Simulation summary

Within PBEsol, the (100) facet of ordered Hg0.4Zn0.6Te (I-4m2) (slab thickness = 4.4 Å) is found to have a computed minimum direct band gap of 1.484 eV.

A (11-20) film of Rb2YScS4 (about 8 Å thick, with K for the outermost Rb) was studied in HSE12, where its computed minimum direct band gap equals 3.652 eV.

The (100) facet of CdHg2STe2 (Imm2) (slab thickness = 8.9 Å) was studied in HISS+SOC, where its computed minimum direct band gap equals 1.372 eV.

Within vdW-DF3-opt1, the (100) facet of Cs2PtH4 (P4_2/mnm) (slab thickness = 12.2 Å) is found to have a computed minimum direct band gap of 2.866 eV.

The (10-10) facet of CaAs (P-62m) (slab thickness = 4.5 Å) was studied in HSE06, where its computed minimum direct band gap equals 0.648 eV.

Within PBEsol, the (100) facet of BaSiTe3 (P-1) (slab thickness = 11.3 Å) is found to have a computed minimum direct band gap of 1.056 eV.

Within r2SCAN+D3(BJ)-ATM, the (100) facet of bismuth phosphate (BiPO4) (Cmcm) (slab thickness = 3.5 Å) is found to have a computed minimum direct band gap of 3.702 eV.

The (100) facet of Al2SSe2 (Imm2) (slab thickness = 11.4 Å) was studied in HISS, where its computed minimum direct band gap equals 3.820 eV.

Ga2AlPAs2 (Imm2) was studied in PBEsol, where its computed minimum direct band gap equals 1.112 eV.

Within HSE06+D3, a two-dimensional structure of SnGeSSe3 (P2_1/m) (2 ML) is found to have a computed minimum direct band gap of 1.060 eV.

Within MS-B86bl, a (100)-oriented film of Y2Ge3N4O3 (ca. 8 Å thick, in the ordered crystal's own setting, outermost N sites occupied by P) is found to have a computed minimum direct band gap of 0.415 eV.

The (110) facet of Cu2HfS3 (C2/m) (slab thickness = 7.2 Å) was studied in HSE06, where its computed minimum direct band gap equals 2.096 eV.